First-principles data

Calculations on the (10-1) surface of Ca2B6O11 (space group P21/c) with r²SCAN yield an ionisation energy of 6.8 eV.

With r²SCAN, we obtain for the (101) surface plane of BaBiO4B (space group #62) an ionisation energy of 5.7 eV.

Calculations on the (11-22) surface of BaSi4O9 (space group P-6c2) with r²SCAN yield an ionisation energy of 6.7 eV.

Calculations on the (110) surface plane of ordered AlSb0.5P0.5 (space group #122) with r²SCAN yield an ionisation energy of 5.5 eV.

Calculations on the (100) surface of Cu2MgSiSe2S2 (space group C2) with r2SCAN+rVV10 yield an ionisation energy of 5.1 eV.

Calculations on the (010) surface plane of BaP2 (space group #14) with r2SCAN+rVV10 yield an ionisation energy of 2.7 eV.

Calculations on the (0001) surface of InSiS3 (space group P-31m) with r2SCAN+rVV10 yield an ionisation energy of 6.5 eV.

Calculations on the (110) surface plane of HfTe4Cl6 (space group #2) with r2SCAN+rVV10 yield an ionisation energy of 7.1 eV.